DFT (LDA) gives a Bi$_{Nb}$ center in double perovskite Sr$_2$AlNbO$_6$ (1 of 4 replaced) (remark: doubtful: it includes the strain energy of another functional's geometry) a substitution energy of 8.02 eV.